Computed values

SevenNet-0 (machine-learned potential) predicts that tetragonal TiNbSi2As2 (space group P4mm) has a polycrystalline shear modulus in the Voigt-Reuss-Hill approximation of 41.92 GPa, a polycrystalline Young's modulus (Hill) of 113.9 GPa, a C11 of 198.0 GPa, a C12 of 130.9 GPa, a C13 of 86.19 GPa and a C33 of 211.0 GPa.
PET-OMat-S (machine-learned potential) gives orthorhombic barium magnesium telluride BaMgTe2 (space group Cmcm) a lowest zone-center optical phonon frequency (negative if imaginary) of -35.81 cm⁻¹.
r²SCAN predicts that gurimite (barium orthovanadate) (-1.5% biaxial strain parallel to (0001), zero out-of-plane strain) has a strain energy Es of 3.885 meV per atom and an average of the two in-plane principal stresses (tension taken as positive) of -2.706 GPa.
MACE-MPA-0 (machine-learned potential) predicts that cubic intermetallic LiScPtSn (space group F-43m) ((001) plane strained biaxially by +1%) has a strain energy Es of 1.120 meV per atom and an average of the two in-plane principal stresses (tension taken as positive) of 1.048 GPa.